Computed values

Ti3MoCu2 [P4/mmm], (110) surface plane, d_slab = 4.4 Å by r2SCAN+SOC -> vacuum work function 4.4 eV
Y5HfN6 [C2/m], (010) surface, 10.1 Å film by HSE12s -> vacuum work function 2.8 eV
Nb2VC2, film, in (001) orientation,, thickness ≈ 11 Å, indices referred to the ordered cell, Cr substituted for the outermost V by DFT-r2SCAN (remark: doubtful) -> vacuum work function 3.9 eV
InAl2As2Sb [I-4m2], (100) surface plane, d_slab = 6.3 Å by DFT-PBEsol (remark: doubtful) -> vacuum work function 4.9 eV